First-principles data

Within r2SCAN, GaAlNAs in Pmn21 is found to have a mean atomic volume of 16.2 Å3/atom.
Within PBEsol, ordered GaP0.875As0.125 in F-43m, #216 is found to have a mean atomic volume of 20.4 Å3/atom.
Sc2Zn3Ge in R-3m, #166 was studied in LDA, where its mean atomic volume equals 15.8 Å3/atom.
Within HSE06, Mo2Si in I4/mcm, #140 is found to have a mean atomic volume of 14.2 Å3/atom.
Within PBEsol, ordered Al2As0.5Sb0.5Bi in P2/m, #10 (under an applied pressure of 2 GPa) is found to have a mean atomic volume of 22.3 Å3/atom.
Within HSE03, K3Na6As2P in Immm, #71 is found to have a mean atomic volume of 24.5 Å3/atom.
Pb4CdSTe4 in R-3m was studied in r²SCAN0+SOC, where its mean atomic volume equals 31.2 Å3/atom.
Within EAM (force field), AuAgCu in I4mm, #107 is found to have a mean atomic volume of 15.4 Å3/atom.
Within r2SCAN, GaAl6P4As3 in R3m, #160 ((11-20) biaxial strain, ε = -1%) is found to have a mean atomic volume of 21.2 Å3/atom.
Within r²SCAN+D4, Ga2TeS in P63mc (+1.6% biaxial strain in the (0001) plane) is found to have a mean atomic volume of 26.6 Å3/atom.
WPt2 in Immm (-1.5% uniaxial strain along [100]) was studied in PBEsol, where its mean atomic volume equals 14.9 Å3/atom.
HfTi2Fe3Al6 in Imm2, #44 was studied in r2SCAN, where its mean atomic volume equals 13.8 Å3/atom.